Computed values

| compound | symmetry | case | theory | result |
|---|---|---|---|---|
| LaNb3O9 | C2/m | (110) facet | r2SCAN+rVV10 | surface energy γ 1.26 J/m² |
| C2O6Sn | Pa-3 | temperature: 300, mass of: Sn, mass: 47.9 | Boltzmann equation in PET-MAD, on a structure that the potential relaxed and DFT didn't, with Sn's mass set to 47.9 | κ_C/(κ_P + κ_C) at T = 300 K (MLIP-based phonon BTE, mass substitution on one element) 24.00 %; four-phonon scattering fraction for heat-carrying phonons at 300 K (BTE, MLIP, one element's mass changed) 34.0 %; κ-weighted median phonon MFP at 300 K with mass substitution on one element (Boltzmann transport, ML force field) 7.4 nm; κ_L along a at 300 K (MLIP + BTE, one element's mass changed) 2.12 W/mK; κ_L along b at 300 K (BTE, MLIP, one element's mass modified) 2.12 W/mK; κ_lat,c (300 K, BTE, ML potential, mass substitution on one element) 2.12 W/mK |
| ThPt3B | P4mm | - | r2SCAN | modulus of elasticity in shear 70 GPa; Young modulus 188 GPa |
| Hf2Ir5Si3 | Cmc21 | - | r2SCAN | r2SCAN plasma frequency 2.16 eV; r2SCAN square-wire resistivity ρ (w = 8 nm, T = 300 K) 108.6 μΩ cm; r2SCAN electron-phonon resistivity at 77 K in the Ziman approximation 19.25 μΩ cm; Drude mean free time of electrons at 300 K from the r2SCAN functional 10.0 fs; phonon-limited (1/ρ)(dρ/dT) at T = 300 K 0.357 % per K; resistivity anisotropy ρ_max/ρ_min (r2SCAN) 3.38 |
| MnRaS2 | Cmcm | - | r2SCAN+rVV10 | computed bandgap 2.12 eV |
| Ag2Pd | C2/m | - | r2SCAN+rVV10 | formation enthalpy -0.07 eV per atom |
| InLu3N2 | P63/mmc | - | r2SCAN+rVV10 | net magnetic moment μ 0.00 Bohr magnetons per atom |
| F6HfMg | Fm-3m | - | r2SCAN | wavenumber of the most intense Raman band in the region above 50 cm⁻¹ 261 1/cm; Raman efficiency of the most intense line above 50 cm⁻¹ 18.2 10⁻⁹ per cm and steradian; Raman efficiency summed over all non-longitudinal modes above 50 cm⁻¹ 26.7 10⁻⁹ per cm and steradian; strongest-peak-to-total Raman area ratio A_peak/A_total 68 %; maximum zone-center phonon frequency without the nonanalytic correction 668 1/cm |